| crystal | space group | system | theory | remark | isotropic ²⁹Si hyperfine coupling a [MHz] | axial ²⁹Si hyperfine coupling b (A∥ = a + 2b) [MHz] |
|---|---|---|---|---|---|---|
| quartz (SiO2) | P3221 | P_{Si}-Va_{O} complex, charge 0, spin 1/2, about C1 symmetry, nucleus: Si with 3 O at 1.64 Å, with the most spin | r2SCAN on HSE06 geometries | the isotropic part lacks core polarization | -974 | -40.0 |
| Si | - | Y_{Si}, charge 0, spin 1/2, about C1 symmetry, nucleus: Si with 4 Si at 2.35 to 2.36 Å, 5.32 Å from the atom with the most spin | PBEsol on HSE06 geometries | sensitive to the k-mesh; the isotropic part lacks core polarization | -20.3 | -1.85 |
| 4H-SiC | - | B_{C}-N_{C} complex, 4H polytype, charge +1, spin 1/2, on the hexagonal site of C and the quasi-cubic site of C, about C1 symmetry, nucleus: Si with 3 C at 1.87 to 1.91 Å and 1 B at 1.98 Å, 1.98 Å from the atom with the most spin | r2SCAN on HSE06 geometries | the isotropic part lacks core polarization | 1.27 | -9.61 |
| beta-Si3N4 | P63/m | Ta_{i}, charge 0, spin 1/2, about S6 symmetry, nucleus: Si with 4 N at 1.73 to 1.74 Å, 5.36 Å from the atom with the most spin, mean of 6 alike | DD-PBE0 on HSE06 geometries | the isotropic part lacks core polarization | -0.45 | -0.09 |
| zinc-blende Si0.5Ge0.5 | F-43m | H_{i}, an ordered alloy, charge 0, spin 1/2, about C3v symmetry, nucleus: Si with 4 Ge at 2.40 to 2.42 Å, 2.41 Å from the atom with the most spin, mean of 3 alike | r2SCAN on HSE06 geometries | this charge is never the stable one; probably depends on the cell's size; sensitive to the k-mesh; the isotropic part lacks core polarization | -2.77 | -2.23 |
| sinoite (Si2N2O) | - | Zn_{Si}, charge 0, spin 1, about C1 symmetry, nucleus: Si with 1 O at 1.61 Å and 3 N at 1.71 to 1.74 Å, 1.74 Å from the atom with the most spin | PBEsol on HSE06 geometries | the isotropic part lacks core polarization | 9.80 | 0.15 |